Task: estimate the PET-OMAD-S (machine-learned potential) result for yttrium replacing strontium (YSr) in SrCaBi₆ [P4/mmm, #123] (1 in 4).
Answer: substitution energy E_sub 0.23 eV

Task: estimate the TM result for Sn substituting for Ta in Mg2TaN3 [C2/m] (1 in 6) (remark: doubtful: it includes the strain energy of another functional's geometry).
Answer: substitution energy E_sub 5.07 eV